Calculated properties

When the (001) La6SbP2Se3 surface (C2/m) (outermost layer a half-occupied layer of Sb, subsurface La) is calculated with r²SCAN+rVV10, the half the trace of the surface stress tensor (tensile positive) is 1.0 N/m.

When the (100) ordered SrSn0.5Ge0.5 surface (P21/m) (outermost layer Sn, subsurface Sr) is calculated with r2SCAN meta-GGA, the half the trace of the surface stress tensor (tensile positive) is 0.2 N/m.

We ran r2SCAN meta-GGA on the (211) elemental barium surface (Im-3m) (outermost layer Ba, subsurface Ba) and found that its half the trace of the surface stress tensor (tensile positive) is 0.0 N/m.

We ran r2SCAN meta-GGA on the (10-10) HoHg3 surface (P63/mmc) (outermost layer 2 Hg, subsurface HoHg) and found that its half the trace of the surface stress tensor (tensile positive) is 1.3 N/m.

When the (001) surface of HfSiS (P4/nmm) (ending in S over Hf) is calculated with r2SCAN meta-GGA, the half the trace of the surface stress tensor (tensile positive) is 3.4 N/m.

We ran r2SCAN meta-GGA on the (100) EuSn3 surface (Pm-3m) (outermost layer a half-occupied layer of EuSn, subsurface 2 Sn) and found that its half the trace of the surface stress tensor (tensile positive) is 0.5 N/m.

When the (103) surface of NpAu2Si2 (I4/mmm) (ending in Au over Si) is calculated with r2SCAN meta-GGA, the half the trace of the surface stress tensor (tensile positive) is 1.1 N/m.

When the (001) ordered ZnSnSb1.5P0.5 surface (C2) (outermost layer a half-occupied layer of Sb, subsurface Zn) is calculated with r²SCAN+rVV10, the half the trace of the surface stress tensor (tensile positive) is 1.5 N/m.

We ran r²SCAN+rVV10 on the (100) surface of Sr3InP3 (Pnma) (ending in P over Sr) and found that its half the trace of the surface stress tensor (tensile positive) is 0.7 N/m.

When the (100) La5Si2P2 surface (Cmce) (outermost layer P, subsurface 2 La) is calculated with r²SCAN+rVV10, the half the trace of the surface stress tensor (tensile positive) is 0.6 N/m.

We ran r²SCAN+rVV10 on the (001) Ba2In5P5 surface (Pnma) (outermost layer P, subsurface In) and found that its half the trace of the surface stress tensor (tensile positive) is 0.2 N/m.

When the (113) surface of Fe3Ir8 (C2/m) (ending in Fe3Ir8 over Fe3Ir8) is calculated with r2SCAN meta-GGA, the half the trace of the surface stress tensor (tensile positive) is 3.6 N/m.